crystal & space group & method & result \\
\hline
Ba2CoSi2O7 & P-421m & r2SCAN+U & Neel temperature 5.8 K; mean field temperature 12 K; Curie Weiss temperature -12 K; magnon bandwidth 2.0 meV; fastest magnon speed 1.3 km/s; slowest magnon speed 0.12 km/s \\
ThCr2Si2-type LaCo$_2$P$_2$ & - & r2SCAN + spin-orbit coupling & magnetic anisotropy constant -0.80 MJ/m³; magnetic anisotropy energy -0.20 meV per magnetic atom \\
V$_2$Rh$_3$Pd intermetallic & #65 & r2SCAN + spin-orbit coupling & magnetic anisotropy constant 0.20 MJ/m³; magnetic anisotropy energy 0.050 meV per magnetic atom; magnetic anisotropy field 2.2 T; magnetic hardness parameter 2.22; bound on the energy product 10 kJ/m³; spin magnetisation 0.22 T \\
Sc$_2$WCo$_5$B$_2$ (scandium tungsten cobalt boride) & #127 & DFT-r2SCAN & electrons per atom (filled shells, Sc 3d) 1.9; band centre from the Fermi level (filled shells, Sc 3d) -2.52 eV; electrons per atom (filled shells, W 5d) 5.0; band centre from the Fermi level (filled shells, W 5d) -3.02 eV; electrons per atom (filled shells, Co 3d) 7.8; band centre from the Fermi level (filled shells, Co 3d) -2.31 eV \\
MgNi$_2$(PO$_4$)$_2$ & #15 & r2SCAN+U & electron density of states mass 22 m_e; effective density of conduction states at 300 K 2.6e+21 per cm³; distance to the next conduction band of its spin 0.00 eV; hole mass 19 m_e; hole density of states mass 9.2 m_e; effective density of valence states at 300 K 7e+20 per cm³ \\
LaMg$_2$H$_7$ (lanthanum magnesium hydride) & #92 & DFT-r2SCAN & r2SCAN gap without the coupling 2.99 eV \\
TaCr$_2$B$_4$ (tantalum chromium boride) & #71 & DFT-r2SCAN & bulk modulus 242 GPa \\
FrK$_2$CrO$_4$ (francium potassium chromium oxide) & #121 & r2SCAN+U shifted to the HSE06 gap & calculated onset above band gap 0.33 eV; onset of direct absorption at 10 per μm 4.93 eV; direct absorption at 589 nm 0.00 per μm; efficiency of an ideal solar cell 0.5 μm thick by direct absorption 2.5 % \\
Cr$_4$RuIr intermetallic & #216 & DFT-r2SCAN & electrons per atom (filled shells, Cr 3d) 5.2; band centre from the Fermi level (filled shells, Cr 3d) -2.51 eV; electrons per atom (filled shells, Ru 4d) 7.3; band centre from the Fermi level (filled shells, Ru 4d) -2.88 eV; electrons per atom (filled shells, Ir 5d) 7.8; band centre from the Fermi level (filled shells, Ir 5d) -3.64 eV \\
Y$_5$TiN$_6$ (yttrium titanium nitride) & #12 & DFT-r2SCAN & field gradient Vzz (Ti) 0.43 ×10²¹ V/m²; field gradient's asymmetry (Ti) 0.60; quadrupole coupling size (Ti) 2.59 MHz; highest NQR line (Ti) 0.535 MHz \\
NaNiInCl$_6$ (sodium nickel indium chloride) & #163 & DFT-HSE06 & sizes of the largest moments within atomic spheres (Ni) 1.70 μB \\
KMnBrCl$_2$ & #123 & r2SCAN+U+rVV10 & electrons per atom (filled shells, K 3p) 6.0; band centre from the valence band top (filled shells, K 3p) -12.24 eV; electrons per atom (filled shells, Mn 3d) 5.2; band centre from the valence band top (filled shells, Mn 3d) -2.57 eV; electrons per atom (filled shells, Br 4p) 5.7; band centre from the valence band top (filled shells, Br 4p) -1.45 eV \\
Bi$_2$Cu$_2$ScO$_4$Se$_2$ & #139 & r2SCAN+rVV10 & bulk modulus 82 GPa \\
Sc3Zr3RhTe2 & P-62m & DFT-r2SCAN & volume 22 Å³/atom \\
C$_{10}$H$_{11}$CrNO$_2$ & #11 & r2SCAN+rVV10 & bulk modulus 13 GPa \\
CsK2ZnH5 & I4/mcm & DFT-r2SCAN & calculated least direct gap 3.37 eV \\
Sr$_2$Pt$_4$AgAs$_3$ (strontium platinum silver arsenide) & #115 & DFT-r2SCAN & energy of formation -0.7 eV/atom \\
MoO$_2$Br$_2$ & #9 & GW (G₀W₀@r2SCAN) & calculated least direct gap 2.84 eV; quasiparticle weight at valence top 0.71; quasiparticle weight at conduction bottom 0.73; calculated band gap with spin-orbit coupling 2.70 eV; calculated least direct gap with spin-orbit coupling 2.72 eV \\
NiIrGe$_2$ (nickel iridium germanide) & #31 & DFT-r2SCAN & interband ε2 (3 eV) 16; interband ε2 (5 eV) 13 \\
SrCu$_3$Au$_2$ intermetallic & #191 & DFT-r2SCAN & shear modulus 37.2 GPa; Young's modulus 99.2 GPa; Poisson ratio 0.33; density 10.3 g/cm³; hydrostatic bulk modulus 96.9 GPa; universal anisotropy index 0.13 \\
Ni$_5$RhZn$_6$ intermetallic & #65 & DFT-r2SCAN & states at the Fermi level 0.39 per eV per atom \\
Sr3Au2In3 & Cmcm & DFT-r2SCAN & permittivity at 633 nm (ε1) -5.0; permittivity at 633 nm (ε2) 15 \\
Sr2Cu4Ga3Sn & P-4m2 & DFT-r2SCAN & states at Fermi level with spin-orbit coupling 0.42 per eV per atom \\
Ti$_6$PtZn$_5$ intermetallic & #65 & DFT-r2SCAN & energy of formation -0.4 eV/atom \\